First-principles data

Calculations on an O atom (bonded to 2 Ga and 1 Zn; 3.97 Å from the defect) at an O vacancy (charge +2; the missing O was bonded to 2 In and 1 Ga; nearest metals In at 2.2 Å, Ga at 2.3 Å, In at 2.4 Å, In at 3.3 Å and Ga at 3.6 Å) in low-density a-InGaZnO4 (ρ = 5.53 g/cm³) with HSE06 on r2SCAN geometries (remark: such values missed their lab check; a learned potential made the glass) yield a ¹⁷O quadrupolar coupling constant C_Q of 6.14 MHz.